First-principles data

| compound | space group | method | result |
|---|---|---|---|
| Mg3Zn3Se5O | R32 | PBEsol | highest Γ-point phonon frequency of the simulation cell 569.8 cm-1 |
| PbCd3SnTe5 (lead cadmium tin telluride) | Cm | PET-OMat-S (machine-learned potential) | highest Γ-point phonon frequency of the simulation cell 120.2 cm-1 |
| Tl2LiAgIBrCl2 | Pmm2 | MACE-MPA-0 (machine-learned potential) | highest Γ-point phonon frequency of the simulation cell 221.7 cm-1 |
| S1 Se3 Si4 | C2 | rVV10 | highest Γ-point phonon frequency of the simulation cell 505.3 cm-1; mixing energy relative to SiS and SiSe in the C2/m structure 1.623 meV/atom |
| CaMgTi2O6 (calcium magnesium titanium oxide) | Pmn21 | MACE-MPA-0 (machine-learned potential) | highest Γ-point phonon frequency of the simulation cell 789.8 cm-1 |
| Mg3Be3NiO8 (magnesium beryllium nickel oxide) | C2/m | MACE-MPA-0+D3(BJ) (machine-learned potential) | highest Γ-point phonon frequency of the simulation cell 680.9 cm-1 |
| Cs3RbOBr2 | Immm | MACE-MPA-0 (machine-learned potential) | highest Γ-point phonon frequency of the simulation cell 203.0 cm-1; mixing energy relative to Rb4OBr2 and Cs4OBr2 in the I4/mmm structure -7.821 meV/atom |
| CaMgZn2Se4 | Amm2 | PET-OMAD-S (machine-learned potential) | highest Γ-point phonon frequency of the simulation cell 275.0 cm-1 |
| Ag3 Au1 Sn2 Te8 Ti2 | C2 | PET-MAD-S 1.6 (machine-learned potential) | highest Γ-point phonon frequency of the simulation cell 277.4 cm-1; mixing energy relative to Ag2SnTiTe4 and Au2SnTiTe4 in the Fmm2 structure 0.374 meV/atom |
| O9 Si1 Sn2 Zn3 | C2 | SevenNet-0+D3(BJ) (machine-learned potential) | highest Γ-point phonon frequency of the simulation cell 927.1 cm-1; mixing energy relative to ZnSiO3 and ZnSnO3 in the Amm2 structure -3.456 meV/atom |
| TlInCdGeSe4 | I222 | PBEsol | highest Γ-point phonon frequency of the simulation cell 262.7 cm-1 |
| SrAl4Ga2 | Pmm2 | MACE-MPA-0 (machine-learned potential) | highest Γ-point phonon frequency of the simulation cell 338.1 cm-1 |